Simulation summary

Compound & Symmetry & Method & Result \\
\hline
Ba$_{2}$Mn$_{2}$N$_{6}$Pu & #166 & DFT (r2SCAN) & net magnetic moment 0.00 μB per atom \\
Al$_{2}$MnPt$_{3}$ & #74 & DFT (r2SCAN) & sizes of spin moments (with spin-orbit coupling, Mn) 4.04 μB \\
Fe$_{2}$I$_{8}$Pb & #12 & r2SCAN+U+rVV10 & electrons per atom (filled shells, Pb 6s) 2.0; band centre from the valence band top (filled shells, Pb 6s) -6.95 eV; electrons per atom (filled shells, Pb 6p) 1.6; electrons per atom (filled shells, Fe 3d) 6.1; band centre from the valence band top (filled shells, Fe 3d) -5.50 eV; electrons per atom (filled shells, I 5p) 5.3 \\
AgYZn$_{10}$ & #47 & DFT (r2SCAN) & reflectance (450 nm) 65 %; reflectance (550 nm) 63 %; reflectance (633 nm) 60 %; reflectance (650 nm) 59 % \\